Simulation summary

compound  symmetry  system  functional  remark  result
Cu2O(100) with 5.6 bridging OH per nm² (a model of copper's native oxide)  -  reaction O-H* + MoO2Br2 → O-MoO2Br* + HBr, 1.43 nm² cell  HSE06-D3(BJ)//r2SCAN+rVV10  r2SCAN+rVV10 missed its lab check on barriers; the path was followed in a higher electronic state  saddle-point energy relative to the isolated reactants -0.62 eV
4-layer stack of InSe in AbbA CaaC BccB CbbC stacking  -  anion positions in capital letters, lowest atomic plane first  rev-vdW-DF2 with spin-orbit coupling  not checked against measurements  VBM relative to the vacuum level above (at 0.15 of the way from Γ to K) -5.607 eV; proportion of the valence-band-edge state localised in layer 1 from the bottom 17 %; proportion of the valence-band-edge state localised in layer 2 from the bottom 36 %; proportion of the valence-band-edge state localised in layer 3 from the bottom 33 %; proportion of the valence-band-edge state localised in layer 4 from the bottom 14 %; vacuum-aligned CBM at the Gamma point (top-side vacuum reference) -5.017 eV
Cl_O in amorphous In-Ga-Zn-O (In:Ga:Zn = 4:1:1)  -  original local environment of the O site: 1 Ga at 2.00 Å, 1 Zn at 2.07 Å, 2 In at 2.27 and 2.30 Å  HISS  a learned potential made the glass; not checked against measurements; one site in one model; includes a lasting rearrangement of the glass  incorporation energy of ½Cl<sub>2</sub> into the O vacancy (initial charge +2, final charge +1, Fermi energy at the CBM, negative if exothermic) -1.54 eV
O<sub>3</sub>(ads) on Cl-precovered Rh(111) with an Cl areal density of 4.0 × 10^14 cm⁻²  -  lateral cell area: 1.01 nm²  rev-vdW-DF2  an adsorbed state may be short-lived; it may split as it lands  net QTAIM charge on the adsorbate -0.78 e; work function shift upon adsorption 0.36 eV; wavenumber of the stiffest harmonic adsorbate mode 780 cm⁻¹
the aqueous equilibrium [Ca(HO2)(H2O)6]⁺ ⇌ [Ca(HO2)(OH)(H2O)5] + H⁺  -  ligand, in any protonation state: peroxide  ωB97M-V/C-PCM//B3LYP-D4 with no outer waters and a literature proton hydration energy  the same calculation in ωB97M-V/SMD missed its lab check  −log K<sub>a</sub> at 25 °C 16.7
OH-terminated α-quartz SiO<sub>2</sub>(0001) (geminal silanols, 9.7 OH/nm²)  -  etch step (*O)2SiF2 + CF4(g) → (*O)SiF3 + *OCF3 (CF4 breaking the Si-O back bond), 1.44 nm² slab model  HSE06-D3(BJ)//r2SCAN+rVV10  r2SCAN+rVV10 missed its lab check on barriers; a lower path may exist  intrinsic activation barrier (referenced to the adsorbed reactants) 4.64 eV; ΔE<sub>TS</sub> vs. isolated reactants 4.53 eV; E<sub>a</sub>,rev 2.42 eV; effective barrier (largest energy rise from an earlier to a later state along the pathway) 4.64 eV
the gas-phase ligand exchange SiCl4 + AlH3 → SiHCl3 + AlH2Cl  -  -  transition-state theory with Eckart tunneling on ωB97M-V//ωB97X-D3(BJ)  not checked against measurements  base-10 logarithm of the limiting high-pressure rate constant k<sub>∞</sub> in cm³ molecule⁻¹ s⁻¹ at 100 °C -15.0; base-10 logarithm of the limiting high-pressure rate constant k<sub>∞</sub> in cm³ molecule⁻¹ s⁻¹ at 200 °C -14.6; base-10 logarithm of the limiting high-pressure rate constant k<sub>∞</sub> in cm³ molecule⁻¹ s⁻¹ at 300 °C -14.4; base-10 logarithm of the limiting high-pressure rate constant k<sub>∞</sub> in cm³ molecule⁻¹ s⁻¹ at 400 °C -14.2
tetragonal (P4mm) PbTiO<sub>3</sub>(001) sandwiched between SrO-terminated SrMoO<sub>3</sub>(001) electrodes under short-circuit conditions  -  17 cation planes thick, ending in TiO2, cubic perovskite SrMoO3 strained to fit the film, abrupt single-domain model, planes counted from the interface that the polarization points away from  r2SCAN+rVV10  not checked against measurements  DOS at the Fermi level in cation layer 1 0.0055 per eV per cation; DOS at the Fermi level in cation layer 2 0.00033 per eV per cation; DOS at the Fermi level in cation layer 3 0.00015 per eV per cation; DOS at the Fermi level in cation layer 4 1.5e-05 per eV per cation; DOS at the Fermi level in cation layer 5 2.6e-05 per eV per cation; DOS at the Fermi level in cation layer 6 4.5e-05 per eV per cation
wurtzite Al<sub>0.67</sub>Sc<sub>0.33</sub>N with Zn on 6.25% of the cation sites and compensating vacancies on 2.08% of the N sites  -  relaxed lattice parameters and positions (zero stress), one Al<sub>29</sub>Sc<sub>16</sub>Zn<sub>3</sub>N<sub>47</sub> SQS, no configurational averaging  HSE  -  static dielectric tensor component ε<sub>11</sub> = ε<sub>22</sub> at constant strain (3 ∥ c) 9.40; static dielectric constant along c at fixed strain 13.08
wurtzite AlN with Ca on 16.7% of the cation sites and Hf on 16.7% of the cation sites  -  (0001) film at +1% biaxial strain, one quasi-random Al32Ca8Hf8N48 cell  r2SCAN+rVV10  -  average Z*<sub>Born</sub>(N) for directions perpendicular to c -2.70 e; average Born effective charge of N along the c axis -2.85 e
atomic F on O-precovered Ru(0001) (9.8 O/nm²)  -  lateral cell area: 1.02 nm²  optB88-vdW//rev-vdW-DF2  the same calculation in rev-vdW-DF2 missed its lab check on clean surfaces  E<sub>ad</sub> (negative = bound) -3.90 eV; change in adsorption energy relative to the clean surface (positive = weaker binding) 0.35 eV
4.5×10²⁰ cm⁻³ P-doped SiC (polytype 3C, F-43m, C-site dopant fraction 0.926%)  -  periodic neutral impurities, r2SCAN lattice of the undoped host, spin-orbit coupling neglected  r²SCAN  the same calculation in HSE06 missed its lab check  rigid-band conductivity effective mass of the pure host at the same free-electron density 0.327 m_e; bare plasma energy for the same number of electrons in the rigid bands of the undoped host 1.38 eV
clean Cu(111)  -  C atom (bonded to 3 H and Si; one of 2 alike) of intact adsorbed SiMe2(NMe2)2, coverage 1.14 × 10¹⁴ cm⁻²  PBEsol ΔSCF on r2SCAN+rVV10 geometries  its lab check passed, but had no case like this; the hole is probably overscreened in this small cell  C 1s core-electron binding energy (CEBE) from E<sub>F</sub> on a scale anchored to one measured line 284.66 eV
gaseous SiMe(OH)3⁺  -  doublet, cation of: trihydroxy(methyl)silane  ωB97X-D3(BJ)  -  Si–C distance 2.212 Å; centre-to-ligand Si–O distance 1.589 Å; angle between the Si–C and Si–O bonds 99 degrees; smallest O–Si–O bond angle 117 degrees; largest O–Si–O bond angle 118 degrees
TiSi<sub>2</sub>  Fddd  point defect La<sub>Si</sub>, chemical-potential range limited by precipitation of the pure elements or by vacancies forming spontaneously, without other compounds as competing phases  r²SCAN  not checked against measurements; may not be converged with the cell's size  E<sub>sol</sub>(La), Ti-rich, μ_La = E<sub>bulk</sub>(La) 2.36 eV; E<sub>sol</sub>(La), Si-rich, μ_La = E<sub>bulk</sub>(La) 3.15 eV
a-InGaZnO<sub>4</sub> model prepared by cooling at 3 K/ps  -  Ga atom (bonded to 4 O; 3.13 Å from the defect) at interstitial H (charge -1; as H on metal; nearest metals Zn at 1.7 Å, Zn at 1.9 Å, In at 2.2 Å, Ga at 2.7 Å and Ga at 3.1 Å)  HSE06 on r2SCAN geometries  such values missed their lab check; a learned potential made the glass; usually not the lowest form at this charge; includes a lasting rearrangement of the glass  ⁷¹Ga C_Q 14.8 MHz
MoC  P-6m2  point defect H<sub>i</sub>, lowest-energy site, H coordinated by 3 Mo and 6 C  r²SCAN  -  shortest hydrogen-molybdenum distance 1.73 Å; shortest hydrogen-carbon distance 2.22 Å; separation of the hydrogen atom from the closest ideal H-neighboring molybdenum lattice site 1.68 Å
the gas-phase dissociation AlMeBr2 → AlMeBr + Br  -  -  B2GP-PLYP-D3(BJ)//ωB97X-D3(BJ)  not checked against measurements  bond dissociation energy at 0 K 4.33 eV
free-standing brookite TiO<sub>2</sub> nanosheet with (001) faces and 10 cation layers  -  clean slab, indexed to a 9.2 × 5.4 × 5.1 Å bulk cell  one-shot HSE06 on r2SCAN+rVV10 orbitals and geometries  this method missed its lab check; the k-mesh can miss a band edge  ionisation energy I from bulk E<sub>v</sub> (mean of top and bottom faces) 8.17 eV
fluorosilicate glass (SiOF) with 7% F (modelled as Si36F8O68)  -  one HF molecule, at one cell's bottleneck, centred 2.65 Å from the nearest atom of the undisturbed glass, closest contact H to O 2.19 Å  r2SCAN on r2SCAN+rVV10 geometries  not checked against measurements; the glass is a bond-switching model; the gas only turns or shifts at the saddle  bottleneck energy of the easiest permeation path through the glass, relative to the permeant in vacuum -0.11 eV; diffusion activation energy E<sub>D</sub> (maximum along the most favourable pathway through the glass, measured from the most stable site) 0.23 eV
δ-ZnCl<sub>2</sub> (100) slab  -  reaction Zn(Me2amd)* + Cl* → Zn vacancy + ZnCl(Me2amd)(g) (Me2amd = N,N'-dimethylacetamidinate) at a top Zn atom (originally bonded to 4 Cl), A = 1.82 nm² per surface cell  HSE06-D3(BJ)//r2SCAN+rVV10  not checked against measurements  E<sub>des</sub>(etch product) 2.78 eV
wurtzite AlN with Ca on 4.17% of the cation sites and Ge on 4.17% of the cation sites  -  stress-free, one quasi-random Al44Ca2Ge2N48 cell  r2SCAN+rVV10  -  average Z*<sub>Born</sub>(N) for directions perpendicular to c -2.54 e; average Born effective charge of N along the c axis -2.69 e
gas-phase dissociative electron attachment e⁻ + SrCp2 → SrCp⁻ + Cp  -  -  B2GP-PLYP-D3(BJ)//ωB97X-D3(BJ)  not checked against measurements  E<sub>th</sub> (thermochemical, 0 K) 3.18 eV
amorphous In-Zn oxide (In:Zn = 2:1)  -  Zn atom (bonded to 4 O; 2.74 Å from the defect) at interstitial H (charge -1; as H on metal; nearest metals Zn at 1.7 Å, In at 2.0 Å, Zn at 2.7 Å, In at 2.8 Å and In at 3.2 Å)  LAK on r2SCAN geometries  such values missed their lab check; a learned potential made the glass; usually not the lowest form at this charge  electric quadrupole interaction constant C_Q(⁶⁷Zn) 33.2 MHz